CsRbMg₂Cl₆ in No. 225 | LDA | cell volume per atom 23.8 Å³/atom
iridium monoboride in No. 109 | r²SCAN | crystal density 15.91 g cm⁻³ | average nearest-neighbor distance ⟨d_NN⟩ 2.211 Å | a-axis lattice constant 2.838 Å | unit cell dimension c 10.52 Å | average of the 6 shortest interatomic distances from the Ir site 2.213 Å
MgHgO₂ in No. 166, -1% uniaxial strain along [1-100] | GGA-PBEsol | ΔE vs. the undeformed cell 0.623 meV per atom | uniaxial stress (tension positive) -1.261 GPa
In₄AlP₄Sb in No. 44, +0.75% uniaxial strain along [010] | PET-OMAD-S (machine-learned potential) (remark: without LO-TO splitting) | highest-frequency Γ mode without LO–TO splitting 386 1/cm
V2PdN in P63/mmc, on the lattice of Ti2PdN | HSE | calculated band gap E_g 0.00 eV
PbN₃Cl in No. 11 | LDA (remark: doubtful: it includes the strain energy of another functional's geometry) | ΔH_f -0.29 eV/atom
Zr₄O in No. 221 | sX-LDA | density of states within about 0.2 eV of the Fermi energy 0.636 states/eV per atom
W₂SO₅ in No. 99, +0.5% biaxial strain in the (110) plane | r²SCAN | cell volume per atom 18.2 Å³/atom